First-principles data

At the RPBE//rev-vdW-DF2 level, acac* + H2O* → Hacac* + OH* on Ru(0001) (Hacac: acetylacetone (enol), acac: acetylacetonate) shows an activation energy relative to the separately adsorbed reactants of 0.30 eV.

According to optB88-vdW//rev-vdW-DF2, the reaction MoCp(CO)2(NO)* + O* → Mo(CO)2(NO)* + cyclo[CH(O)CHCHCHCH]* on Mo(110) (remark: the same calculation in rev-vdW-DF2 missed its lab check; the path may rise further; only an estimate, as no saddle converged) has an activation energy relative to the separately adsorbed reactants of 5.03 eV.